First-principles data

Nb₆CN₅ [P3̄m1] by HSE06 hybrid DFT -> ΔEf -0.99 eV per atom
YInS₂ [R3̄m] by DFT (PBEsol) (remark: doubtful) -> CBM effective mass 0.89 m_e
CdHg₂ZnTeS₃ [Amm2] by r2SCAN meta-GGA -> lowest optical-branch frequency at the BZ center (negative for an imaginary mode) 21.28 1/cm
Sb₃GaP₄ [P3m1] by HSE06 hybrid DFT -> theoretical energy band gap 0.70 eV
Ge2Nb2O7 [C2/m] by HSE06 hybrid DFT -> theoretical minimum direct energy gap 2.904 eV
ZrIrCuZn [I4̄m2] by DFT (PBEsol) -> bulk modulus B0 175 GPa
plutonium trichloride (PuCl₃) [P6₃/m], +4.5% biaxial strain in the (0001) plane by PBEsol+SOC -> largest local magnetic moment (spin contribution) 4.651 Bohr magnetons, max. abs. orbital moment on a single atom 3.439 Bohr magnetons
TiMoS₃Te [P3m1] by revTPSS -> theoretical energy band gap 0.00 eV
Co3InAl2 [P4/mmm] by HSE06 hybrid DFT -> elastic constant C33 285.0 GPa, elastic constant C44 124.1 GPa, Poisson's ratio from the Hill-averaged bulk and shear moduli 0.237, longitudinal wave speed cL in a polycrystal 6.557 km/s, transverse elastic wave velocity in the polycrystal 3.849 km/s, Debye temperature (elastic) 550.5 K
Sn₆S₃SeTe₂ [C2/m] by r2SCAN meta-GGA -> cell volume per atom 27.5 Å^3/atom
CuAuCdSiTe4 [I-4] by DFT (PBEsol) -> cell volume per atom 28.6 Å^3/atom
Hf₂Mo₃Pt [R3̄m] by HSE06 hybrid DFT -> cell volume per atom 17.5 Å^3/atom
Mg3Zn2Se5 [I-4m2], +2% uniaxial strain along [110] by HSE06 hybrid DFT -> theoretical energy band gap 2.94 eV
strontium pyrotantalate (Sr₂Ta₂O₇) [C2/m] by MACE-MPA-0 (machine-learned potential) -> ΔEf -3.18 eV per atom
Y₆Zn₂AlIn₃ [I4mm] by PET-MAD-S 1.6 (machine-learned potential) -> cell volume per atom 24.8 Å^3/atom
AgIn3P2Se2 [P-4m2] by r2SCAN meta-GGA -> directionally averaged hole effective mass (harmonic mean) 0.171 m_e